First-principles data

When a missing F atom in potassium hexafluoroarsenate (R3̄m) is calculated with r2SCAN with HSE06 band edges, the PL FWHM (300 K, hole capture, initial charge 0) is 0.92 eV. We ran DD-RSH-CAM on a Bi-on-Zn substitution in indium gallium zinc oxide (R3m) (remark: further charges may be stable) and found that its PL band width W(300 K) for electron capture by the +2 state is 0.61 eV. When a single copper impurity atom in cubic Laves phase lanthanum dialuminide is calculated with r²SCAN (remark: it replaces Al), the heat of solution ΔH_sol at the solubility limit is 0.16 eV and the ΔV is -7.2 Å³ per solute atom. When N on O's site next to interstitial Ga in β-Ga2O3 (C2/m) is calculated with r²SCAN, the E(2+/0) - E_VBM is 3.22 eV. When the dinickel boride(110) surface (I4/mcm) (top layer Ni, then 2 B) is calculated with r²SCAN, the workfunction is 4.73 eV. When H at an interstitial site in Hg₂(AsO₄)F (C2/c) is calculated with r2SCAN with HSE06 band edges, the E(+/0) - E_VBM is 2.18 eV and the E_CBM - E(+/0) is 0.03 eV. We ran r2SCAN+U on the ferrous sulfate(011) surface (Pnma) (top layer a half layer of FeO₂, then O) and found that its Δz of surface Fe (positive away from the slab center) is -0.93 Å and its Δz of surface O (positive away from the slab center) is 0.07 Å. When a Ge-on-B substitution in okayamalite (Ca₂SiB₂O₇) (at the allowed chemical potentials that minimize its formation energy) is calculated with r2SCAN with HSE06 band edges, the midgap formation energy is 2.08 eV. We ran r2SCAN with HSE06 band edges on P on the S site in Ga₃Al₂P₃S₃ (Pmm2) (Wyck. 2h, x/a = 0.5, y/b = 0.34, z/c = 0.73) (remark: further charges may be stable) and found that its zero-phonon energy for electron capture at a centre of charge 0 is 1.71 eV, its Franck-Condon shift d_FC for capture of an electron by a center of charge 0 is 0.41 eV, its average vibrational quantum for electron capture by a centre of charge 0 is 32 meV, its lower bound on the Huang–Rhys factor S for electron capture in charge state 0 is 13.0, its classical electron capture barrier for charge state 0 is 1.03 eV and its peak emission energy E_em for electron capture at charge 0 (if radiative) is 1.30 eV. When a missing Ta atom in barium cadmium tantalate (P3̄m1) (at the allowed chemical potentials that minimize its formation energy) is calculated with r2SCAN with HSE06 band edges, the midgap formation energy is 2.82 eV. When the SmSF(101) surface (P4/nmm) (top layer S, then F) is calculated with r²SCAN (remark: 4f levels left out), the occupied surface-state energy relative to the VBM is 0.28 eV and the isotropic part of the surface stress tensor (positive for tension) is 2.5 N/m. When platinum chromium telluride (PtCrTe₄) (P2/m) is calculated with r2SCAN+rVV10, the density of states at the Fermi level with spin-orbit coupling is 0.25 per eV per atom.